compound  system  functional  remark  mean bond length in cation layer 7 (counted from the face with the higher vacuum level) [Å]  mean bond length in cation layer 8 (counted from the face with the higher vacuum level) [Å]
t-Hf0.5Zr0.5O2 (100) slab in vacuum (P42/nmc, 8 cation layers)  1 peroxo-type O adatom(s) per 37 Å² surface cell on each side, layer-by-layer Hf/Zr ordering, indices of the 3.6 × 3.6 × 5.2 Å bulk cell  r2SCAN+rVV10  not checked against measurements; it may have no barrier to the lower form; only metastable  2.170  2.098